wurtzite ZnO(10-10) fluorinated to 11.9 F/nm², N atom (bonded to 2 C, and to Zn of the surface) of intact adsorbed pyridine, θ = 0.75 nm⁻² | r2SCAN ΔSCF on r2SCAN+rVV10 geometries (remark: its lab check passed, but had no case like this; the surface is metastable, as it has a lower form; a bond of the surface opens) | core-level N 1s binding energy (from the vacuum level of the adsorbate-free surface, calibrated to one measured line): 406.52 eV
a-Si2N2O with 1.7 NH2/nm², 3.4 OH/nm² and 3.4 NH/nm², surface N atom (bonded to 3 H and Si; donating an H bond to Cl, donating an H bond to N; 0.5 Å below the adsorbate-free surface's top heavy atom) beside intact adsorbed BCl3, θ = 0.85 nm⁻² | HSE06 ΔSCF on r2SCAN+rVV10 geometries (remark: its lab check passed, but had no case like this; one small patch, and a learned potential made the glass; the surface is metastable, as it has a lower form; a bond of the surface opens) | core-level N 1s binding energy (from the vacuum level of the adsorbate-free surface, calibrated to one measured line): 406.36 eV | core-level N 1s binding-energy shift (relative to the substrate's own line): 4.10 eV
amorphous SiO2 surface at a coverage of 4.1 Si-CH3 groups per nm², N atom (in NH; bonded to H, and to C and Si of the surface) of reacted atomic N (turned into CH3N (with CH3 from the slab, on Si)), θ = 0.69 nm⁻² | PBEsol ΔSCF on r2SCAN+rVV10 geometries (remark: its lab check passed, but had no case like this; one small patch, and a learned potential made the glass; other products may be lower) | core-level N 1s binding energy (from the vacuum level of the adsorbate-free surface, calibrated to one measured line): 404.28 eV
hydroxylated monoclinic HfO2(-111), with 2.3 terminal OH and 2.3 bridging OH per nm², N atom (in C8H20N2OTa; bonded to C and Ta, and to Hf of the surface) of the adsorbed product of the step O-Ta(NtBu)(NEt2)2* + H2O → O-Ta(NtBu)(NEt2)(OH)* + HNEt2 (earlier: Ta(NtBu)(NEt2)3 binds at O-H and loses NEt2 as HNEt2), coverage 0.76 per nm² | PBEsol ΔSCF on r2SCAN+rVV10 geometries (remark: its lab check passed, but had no case like this; the product may have lower forms) | core-level N 1s binding energy (from the vacuum level of the adsorbate-free surface, calibrated to one measured line): 401.69 eV
clean (-111)-oriented monoclinic ZrO2 surface, N atom (bonded to 2 H and N, and to Zr of the surface) of intact adsorbed N2H4, θ = 0.75 nm⁻² | PBEsol ΔSCF on r2SCAN+rVV10 geometries (remark: its lab check passed, but had no case like this) | core-level N 1s binding energy (from the vacuum level of the adsorbate-free surface, calibrated to one measured line): 406.80 eV
bare (110) face of In0.5Ga0.5As, N atom (bonded to 2 C and Si, and to In of the surface) of intact adsorbed SiMe2(NMe2)2, θ = 0.69 nm⁻² | HSE06 ΔSCF on r2SCAN+rVV10 geometries (remark: its lab check passed, but had no case like this; the alloy is an ordered stand-in) | core-level N 1s binding energy (from the vacuum level of the adsorbate-free surface, calibrated to one measured line): 404.06 eV
clean W(110), N atom (bonded to 2 C and Sn, and to W of the surface; one of 2 alike) of intact adsorbed Sn(NMe2)4, θ = 0.88 nm⁻² | PBEsol ΔSCF on r2SCAN+rVV10 geometries (remark: its lab check passed, but had no case like this; at best metastable, as a reacted form is lower) | core-level N 1s binding energy (from the Fermi level, calibrated to one measured line): 398.27 eV
Si0.5Ge0.5(100)-p(2×2) (clean, asymmetric-dimer model), N atom (bonded to 2 C and Si, and to Si of the surface) of intact adsorbed SiMe2(NMe2)2, θ = 0.82 nm⁻² | r2SCAN ΔSCF on r2SCAN+rVV10 geometries (remark: its lab check passed, but had no case like this; one random arrangement of the alloy; at best metastable, as a reacted form is lower) | core-level N 1s binding energy (from the vacuum level of the adsorbate-free surface, calibrated to one measured line): 405.15 eV
bare (10-10) face of AlN, N atom (in C5H16NSi2; bonded to H and 2 Si, and to Al of the surface) of reacted SiMe3(NHSiMe3) (split into C5H16NSi2 (on Al and N) and CH3 (on Al)), θ = 0.59 nm⁻² | r2SCAN ΔSCF on r2SCAN+rVV10 geometries (remark: its lab check passed, but had no case like this; other products may be lower) | core-level N 1s binding energy (from the vacuum level of the adsorbate-free surface, calibrated to one measured line): 403.98 eV | core-level N 1s binding-energy shift (relative to the substrate's own line): 2.87 eV | initial-state part of the N 1s shift (relative to the substrate's own line): 2.20 eV | final-state (screening) part of the N 1s shift (relative to the substrate's own line): 0.67 eV
amorphous SiO2 on amorphous InGaZnO4 (model 2), added N atom (bonded to 2 Si at 1.67 to 1.69 Å and 1 In at 2.13 Å; 1.7 Å into the amorphous SiO2 from the interface) at an O vacancy with added N (charge -1; 1.7 Å into the amorphous SiO2 from the interface) in a stack | PBEsol ΔSCF on HSE06 geometries (remark: atoms' shifts narrowly missed their lab check; one small model of the interface) | core-level N 1s binding energy (from the valence band maximum of amorphous InGaZnO4, calibrated to one measured line): 394.93 eV
amorphous InGaZnO4 capped with amorphous Al2O3, added N atom (bonded to 1 H at 1.03 Å, 1 Ga at 1.92 Å, 1 Zn at 2.02 Å and 2 Al at 2.08 to 2.20 Å; 0.3 Å into the amorphous InGaZnO4 from the interface) at N on O's site with added H (charge 0; 0.7 Å into the amorphous InGaZnO4 from the interface) in a stack | HSE06 ΔSCF (remark: atoms' shifts narrowly missed their lab check; one small model of the interface; includes a wider rearrangement of the stack) | core-level N 1s binding energy (from the valence band maximum of amorphous InGaZnO4, calibrated to one measured line): 394.69 eV
O-covered Ir(111) (0.25 ML, fcc sites, 2×2), N atom (in C3H9AlN; bonded to 3 C and Al) of reacted AlH3(NMe3) (split into C3H11AlN (on Ir and O) and H (on Ir)), θ = 0.98 nm⁻² | PBEsol ΔSCF on r2SCAN+rVV10 geometries (remark: its lab check passed, but had no case like this; other products may be lower; the hole is probably overscreened in this small cell) | core-level N 1s binding energy (from the Fermi level, calibrated to one measured line): 401.69 eV
bare Cu(111), N atom (in C6H14N; bonded to 2 C, and to 2 Cu of the surface) of the adsorbed product of the step SiH3(NiPr2) → SiH3* + NiPr2*, coverage 1.14 per nm² | RPBE ΔSCF on r2SCAN+rVV10 geometries (remark: its lab check passed, but had no case like this; the product may have lower forms) | core-level N 1s binding energy (from the Fermi level, calibrated to one measured line): 397.38 eV
monoclinic HfO2(010) between TiN(001) electrodes with 3.7 more O per nm², N atom (bonded to 5 Ti at 2.04 to 2.11 Å; 2.2 Å from the defect's centre; 4.2 Å into the electrode from the electrode's other outer plane) at a Ti vacancy (4.2 Å into the electrode from the electrode's outer plane) in a stack | LAK ΔSCF on r2SCAN geometries (remark: atoms' shifts narrowly missed their lab check; one small model of the interface) | core-level N 1s binding energy (from the Fermi level, calibrated to one measured line): 396.51 eV | core-level N 1s binding-energy shift (relative to the mean line inside the electrode without the defect): -0.59 eV
GaN(10-10), with one NH2 on each top Ga and one H on each top N, surface N atom (bonded to 2 H and Ga, and to Hf of the adsorbate; 0.1 Å above the adsorbate-free surface's top heavy atom; one of 2 alike) beside intact adsorbed HfCl4, coverage 1.01 per nm² | r2SCAN ΔSCF on r2SCAN+rVV10 geometries (remark: its lab check passed, but had no case like this) | core-level N 1s binding energy (from the vacuum level of the adsorbate-free surface, calibrated to one measured line): 402.69 eV | core-level N 1s binding-energy shift (relative to the substrate's own line): 1.62 eV | initial-state part of the N 1s shift (relative to the substrate's own line): 0.34 eV | final-state (screening) part of the N 1s shift (relative to the substrate's own line): 1.28 eV
hydroxylated bixbyite In2O3(111), with 3.4 bridging OH per nm², N atom (in C8H24N4Ta; bonded to 2 C and Ta; accepting an H bond from O; one of 2 alike) of the adsorbed product of the step O-H* + Ta(NMe2)5 → O-Ta(NMe2)4* + HNMe2, coverage 0.56 per nm² | HSE06 ΔSCF on r2SCAN+rVV10 geometries (remark: its lab check passed, but had no case like this; the product may have lower forms) | core-level N 1s binding energy (from the vacuum level of the adsorbate-free surface, calibrated to one measured line): 402.36 eV
β-Si3N4(0001) surface with 6.0 NH2 and 6.0 NH groups per nm², surface N atom (bonded to H and Si, and to Sb of the adsorbate; accepting an H bond from N, donating an H bond to N; level with the adsorbate-free surface's top heavy atom) beside the adsorbed product of the step N-H* + Sb(NMe2)3 → N-Sb(NMe2)2* + HNMe2, θ = 0.67 nm⁻² | PBEsol ΔSCF on r2SCAN+rVV10 geometries (remark: its lab check passed, but had no case like this; the product may have lower forms; less sure, as electrons probably drifted into a level that the hole pulls down) | core-level N 1s binding energy (from the vacuum level of the adsorbate-free surface, calibrated to one measured line): 401.16 eV | core-level N 1s binding-energy shift (relative to the substrate's own line): 0.61 eV
hydroxylated α-Al2O3(0001) (5.1 terminal OH/nm², 5.1 bridging OH/nm²), N atom (in C9H17N2Zr; bonded to 2 C and Zr; one of 2 alike) of the adsorbed product of the step O-H* + ZrCp(NMe2)3 → O-Zr(C5H5)(NMe2)2* + HNMe2, θ = 0.73 nm⁻² | HSE06 ΔSCF on r2SCAN+rVV10 geometries (remark: its lab check passed, but had no case like this; the product may have lower forms) | core-level N 1s binding energy (from the vacuum level of the adsorbate-free surface, calibrated to one measured line): 403.93 eV
clean Al(111), N atom (bonded to O, and to 3 Al of the surface) of intact adsorbed NO, θ = 0.91 nm⁻² | RPBE ΔSCF on r2SCAN+rVV10 geometries (remark: its lab check passed, but had no case like this; at best metastable, as a reacted form is lower) | core-level N 1s binding energy (from the Fermi level, calibrated to one measured line): 397.55 eV
clean Rh(111), N atom (bonded to 2 H and C, and to Rh of the surface) of intact adsorbed tBuNH2, θ = 1.01 nm⁻² | r2SCAN ΔSCF on r2SCAN+rVV10 geometries (remark: its lab check passed, but had no case like this) | core-level N 1s binding energy (from the Fermi level, calibrated to one measured line): 399.55 eV
clean Ti(0001), N atom (in NH2; bonded to 2 H, and to 3 Ti of the surface) of the adsorbed product of the step NH3 → NH2* + H* (NH3 dissociates at a bond to H), θ = 0.84 nm⁻² | PBEsol ΔSCF on r2SCAN+rVV10 geometries (remark: its lab check passed, but had no case like this; the product may have lower forms) | core-level N 1s binding energy (from the Fermi level, calibrated to one measured line): 398.54 eV
(111) face of TiN with NH filling all positions of the missing next nitrogen layer, surface N atom (bonded to H and 3 Ti, and to B of the adsorbate; donating an H bond to N; 0.4 Å above the adsorbate-free surface's top heavy atom) beside intact adsorbed BCl3, θ = 1.08 nm⁻² | r2SCAN ΔSCF on r2SCAN+rVV10 geometries (remark: its lab check passed, but had no case like this; an idealized termination) | core-level N 1s binding energy (from the Fermi level, calibrated to one measured line): 397.52 eV | core-level N 1s binding-energy shift (relative to the substrate's own line): 0.30 eV | initial-state part of the N 1s shift (relative to the substrate's own line): -0.52 eV | final-state (screening) part of the N 1s shift (relative to the substrate's own line): 0.82 eV
clean Co(0001), N atom (bonded to C and N, and to Co of the surface) of intact adsorbed 1,2,4-triazole, θ = 1.19 nm⁻² | PBEsol ΔSCF on r2SCAN+rVV10 geometries (remark: its lab check passed, but had no case like this) | core-level N 1s binding energy (from the Fermi level, calibrated to one measured line): 400.28 eV
clean Mo(110), N atom (bonded to 2 H and C, and to Mo of the surface; donating an H bond to O) of intact adsorbed (3-aminopropyl)triethoxysilane, θ = 0.65 nm⁻² | r2SCAN ΔSCF on r2SCAN+rVV10 geometries (remark: its lab check passed, but had no case like this) | core-level N 1s binding energy (from the Fermi level, calibrated to one measured line): 400.15 eV